Computed values

double perovskite Ca₂ScTaO₆ by HSE06 → electronic permittivity 4.02, refractive index 2.00, birefringence 0.015, reflectance below the gap 0.112, electronic polarisability 14.6 Å³ per formula unit
ScGaO₃ (#185) by r2SCAN → nearest neighbours (Ga–O) 1.90 Å, nearest neighbours (Sc–O) 2.13 Å
ordered CdSe₀.₈S₀.₂ (#156), evaluated at temperature T = 300 K by r2SCAN+rVV10 → lattice thermal conductivity (a) 4.6 W/(m K), lattice thermal conductivity (b) 4.6 W/(m K), lattice thermal conductivity (c) 3.7 W/(m K)
Nb₃Sb₂Te₅ (#217), conduction electrons by r2SCAN+SOC (remark: The undoped crystal's own electrons and holes change the coefficient by 10 μV/K or more up to 10¹⁹ per cm³ at 900 K, and the second set's often at heavier doping and lower temperature too. Those values hang on the gap, and on giving electrons and holes the same relaxation time. r2SCAN usually makes a gap too narrow. HSE06 gives these bands a gap of 1.17 eV) → Seebeck coefficient at 600 K (doping 1e+18 per cm³) -671 μV/K, Seebeck coefficient at 600 K (doping 1e+19 per cm³) -474 μV/K, Seebeck coefficient at 600 K (doping 1e+20 per cm³) -281 μV/K, Seebeck coefficient at 600 K (doping 1e+21 per cm³) -98 μV/K
NaAlMo₂O₈ (#15), evaluated at temperature T = 300 K by r2SCAN → median free path (heat carriers) 3.3 nm, median speed (heat carriers) 2.2 km/s, median lifetime (heat carriers) 1.6 ps
NbOBr₂ (#5) by r2SCAN → powder d 10.5 pm/V, largest d with pump and harmonic polarised alike 25.5 pm/V, Miller ratio 0.121 pm/V
ordered ZnTe₀.₂Se₀.₈ (#119), free holes by HSE06+SOC → Seebeck coefficient at 300 K (doping 1e+18 per cm³) 414 μV/K, Seebeck coefficient at 300 K (doping 1e+19 per cm³) 230 μV/K, Seebeck coefficient at 300 K (doping 1e+20 per cm³) 105 μV/K, Seebeck coefficient at 300 K (doping 1e+21 per cm³) 67 μV/K
As₂S₅ (#15), evaluated at temperature T = 300 K by r2SCAN+rVV10 → frequency below which heat is carried (50%) 50 cm-1, frequency below which heat is carried (90%) 177 cm-1
Ca2Zn2As3 (C2/m), holes by HSE06+SOC → highest power factor over relaxation time (300 K) 8.9 ×10¹⁰ W/(m K² s), highest power factor over relaxation time (600 K) 17 ×10¹⁰ W/(m K² s), highest power factor over relaxation time (900 K) 24 ×10¹⁰ W/(m K² s)
CsSbClF3 (I-42m), holes by HSE06+SOC → Seebeck coefficient at 900 K (doping 1e+18 per cm³) 691 μV/K, Seebeck coefficient at 900 K (doping 1e+19 per cm³) 492 μV/K, Seebeck coefficient at 900 K (doping 1e+20 per cm³) 292 μV/K, Seebeck coefficient at 900 K (doping 1e+21 per cm³) 78 μV/K
PbSe (Cmcm) by r2SCAN+rVV10 (remark: without LO-TO splitting) → highest zone-center phonon frequency 144 cm-1
Ba₂MnHfSe₅ (#36), evaluated at temperature T = 600 K by r2SCAN+rVV10 → lattice thermal conductivity (a) 1.1 W/(m K), lattice thermal conductivity (b) 0.45 W/(m K), lattice thermal conductivity (c) 0.51 W/(m K)